DFT results

| Compound | Symmetry | System | Theory | Remark | Result |
|---|---|---|---|---|---|
| BaSrMgWO6 | F-43m | - | r2SCAN meta-GGA | - | magnetic moment 0.00 Bohr magnetons per atom |
| dolomite-type SrSn(BO3)2 | R-3 | temperature: 300, mass of: Sr, mass: 40.1 | Boltzmann equation in the hybrid HSE06, with Sr's mass set to 40.1 | - | wave-like tunneling fraction of κL at 300 K from the HSE06 Boltzmann transport equation with one element's atomic mass altered 3.23 %; proportion of heat-carrying phonon scattering due to 4-phonon interactions at 300 K (Peierls-Boltzmann equation, HSE06 hybrid functional, one element assigned a different mass) 6.5 %; phonon mean free path at 50% cumulative lattice thermal conductivity at 300 K (BTE, HSE06, one element's mass changed) 37.0 nm; lattice thermal conductivity along the a axis at 300 K from the Boltzmann transport equation using HSE06, with the mass of one element altered 9.92 W/m-K; BTE-calculated LTC along the b axis at 300 K using the HSE06 hybrid functional with one element assigned a different mass 9.92 W/m-K; lattice thermal conductivity along the c axis at 300 K (BTE, HSE06) with the atomic mass of one element altered 5.16 W/m-K |
| Ag3Cs3P2 | R-3m | - | a model fitted to full electron-phonon transport (PBEsol, on bands fitted to HSE06's, with spin-orbit coupling) | - | maximum p-type power factor (direction-averaged, from a model fitted to full matrix elements) 3.7 μW/(cm K²) |
| MnOs | Pm-3m | - | r2SCAN meta-GGA | - | rigidity modulus 141 GPa; Young's modulus E 359 GPa |
| Hg8In | C2/m | - | r2SCAN, for the best-conducting or the mean polarisation | above a zero of ε1 at 1.37 eV that is too damped to count | lowest plasmon resonance energy (max-conductivity or avg. polarization) 7.63 eV |
| HfLa3Sb5 | P6_3/mcm | - | r2SCAN meta-GGA | - | bulk elastic modulus 62 GPa |
| K6O23Si10 (100) | Amm2 | - | r2SCAN meta-GGA | - | E_surf 1.08 J/m2 |
| AsCoNb | Pnma | - | r2SCAN meta-GGA | - | magnetic moment 0.27 Bohr magnetons per atom |
| AsC2Ti3 (10-12) | P6_3/mmc | - | r2SCAN meta-GGA | - | WF 3.51 eV |
| GdTe2 | Immm | - | r2SCAN meta-GGA | - | calculated bandgap 0.00 eV |
| Ag2Au3Ga | C2/c | - | r2SCAN, with independent particles | - | imaginary part of the film's refractive index at 193 nm 1.39; film RI at 193 nm 1.40 |
| Li4Nb3O12Te (1-10) | P1 | - | r2SCAN meta-GGA | perhaps lowered by a distortion | E_surf 0.66 J/m2 |
| LuBeGe | P-6m2 | - | r2SCAN+rVV10 | - | calculated density 8.53 g/cm³; signed distance to the hull of all other phases (positive above) -76 meV atom⁻¹; cohesion energy 4.89 eV atom⁻¹; density of states at the Fermi level 0.32 per eV per atom |
| ordered Mg0.125Zn0.875O | P3m1 | - | r2SCAN meta-GGA | - | κL along a at 300 K (BTE, r2SCAN) 27.34 W/m-K; κ_lat,b (300 K, BTE, r2SCAN) 27.34 W/m-K; c-axis lattice thermal conductivity at 300 K from the Boltzmann transport equation with r2SCAN 32.36 W/m-K; cutoff MFP giving half of the total lattice thermal conductivity at 300 K by the BTE with the r2SCAN meta-GGA 152.1 nm; isotropic average of the lattice thermal conductivity tensor at 300 K without isotopic disorder (phonon Boltzmann equation, r2SCAN meta-GGA) 31.38 W/m-K; four-phonon scattering rate of heat-carrying phonons normalized to their total rate at 300 K (Boltzmann equation, r2SCAN functional) 9.5 % |
| Al2GeO4(OH)2 | C2/c | - | r2SCAN meta-GGA | - | rigidity modulus 80 GPa; Young's modulus E 198 GPa |
| monticellite (CaMgSiO4) | Pnma | - | HSE06 hybrid DFT | - | calculated smallest direct gap 6.53 eV |